Computed values

compound & space group & system & method & remark & specific surface energy [J/m²] \\
\hline
RhNbO$_4$(001) & P2/c, No. 13 & 10.2-Å-thick slab & HSE06 & - & 1.47 \\
SrAuP(11$\bar{2}$0) & P$\bar{6}$m2, No. 187 & 8.5-Å-thick slab & HSE06 & doubtful: it includes the strain energy of another functional's geometry & 0.78 \\
In$_2$B$_2$PAs$_3$(010) & Cm, No. 8 & 9.3-Å-thick slab & SCAN+rVV10 & doubtful: it includes the strain energy of another functional's geometry & 0.38 \\
Ba$_3$MnSb$_2$O$_6$(10$\bar{1}$0) & P$\bar{3}$m1, No. 164 & 15.0-Å-thick slab & LDA & doubtful: it includes the strain energy of another functional's geometry & 0.79 \\
tetragonal FeIrPt6(100) slab & I4/mmm & slab thickness = 3.9 Å & PBEsol & - & 2.45 \\
NbFeNiGa & I-4m2 & (100) surface, 7.7 Å film & PET-OMat-S (machine-learned potential) & - & 2.08 \\
Mn$_2$TiS$_4$(010) & C2/m, No. 12 & 8.2-Å-thick slab & SevenNet-l3i5 (machine-learned potential) & - & 0.39 \\
Ti$_2$Rh(110) & I4/mmm, No. 139 & 10.7-Å-thick slab & r2SCAN & - & 2.28 \\
Mn$_2$CoZn(110) & F$\bar{4}$3m, No. 216 & 4.0-Å-thick slab & PBEsol+SOC & - & 2.28 \\
Ti3CuAl2 & P2/m & (001) surface, 13.7 Å film & PBEsol & - & 1.94 \\
BaPd$_2$Al$_5$(010) & Immm, No. 71 & 11.0-Å-thick slab & r²SCAN+SOC & doubtful: it includes the strain energy of another functional's geometry & 1.17 \\
NaF$_3$(11$\bar{2}$0) & R$\bar{3}$m, No. 166 & 3.7-Å-thick slab & vdW-DF2 & - & 0.29 \\
PdAu(100) & Pmma, No. 51 & 7.0-Å-thick slab & MACE-MPA-0 (machine-learned potential) & - & 1.03 \\
Ti2RhS4 & C2/m & (001) surface, 10.4 Å film & r²SCAN-L & doubtful: it includes the strain energy of another functional's geometry & 1.58 \\
Ag7Cu3 & P4mm & (110) surface, 6.0 Å film & optPBE-vdW & doubtful: it includes the strain energy of another functional's geometry & 1.04 \\
BaSrAg$_2$Zn$_2$(11$\bar{2}$0) & P$\bar{3}$m1, No. 164 & 9.2-Å-thick slab & MS1 & doubtful: it includes the strain energy of another functional's geometry & 0.63 \\
ReAl$_{12}$(001) & Im$\bar{3}$, No. 204 & 11.2-Å-thick slab & LDA & doubtful: it includes the strain energy of another functional's geometry & 1.40 \\
Sr$_2$MgAu(110) & P4/mmm, No. 123 & 10.8-Å-thick slab & HSE06 & doubtful: it includes the strain energy of another functional's geometry & 0.45 \\
Cs$_2$NaTiF$_6$(110) & Fm$\bar{3}$m, No. 225 & 6.2-Å-thick slab & SevenNet-l3i5 (machine-learned potential) & - & 0.21 \\
Zr2Ta2Rh & I4/mmm & (101) surface, 13.0 Å film & PBEsol & - & 2.43 \\
GdCuGe(11$\bar{2}$0) & P6$_3$/mmc, No. 194 & 6.3-Å-thick slab & PET-OMat-S (machine-learned potential) & - & 1.43 \\
HfV$_2$P(110) & Cmcm, No. 63 & 12.6-Å-thick slab & HSE06 & doubtful: it includes the strain energy of another functional's geometry & 2.79 \\
MoRh$_4$Pt$_4$(110) & I4/mmm, No. 139 & 11.5-Å-thick slab & r²SCAN+D3(BJ) & doubtful: it includes the strain energy of another functional's geometry & 2.80 \\
ScGeSe(100) & P4/nmm, No. 129 & 11.0-Å-thick slab & PET-OMat-S (machine-learned potential) & - & 0.96 \\